At the DFT-PBEsol level, a (11-20)-oriented Al1 C1 O1 Y1 surface (P63mc, no. 186) (8.6 Å film) shows an E_vac − E_CBM of 2.29 eV.
At the hybrid DFT (HSE06) level, a (001)-oriented Ge1 Se3 Sr1 surface (C2/m, no. 12) (18.8 Å film) shows an E_vac − E_CBM of 3.24 eV.
At the hybrid DFT (HSE06) level, a (11-20)-oriented Ca1 Ni2 Sb2 Zr1 surface (R3m, no. 160) (8.7 Å film) shows an E_vac − E_CBM of 3.29 eV.
According to DFT-PBEsol, a (100)-oriented As1 In2 P1 surface (Pca21, no. 29) (7.3 Å film) has an E_vac − E_CBM of 3.95 eV.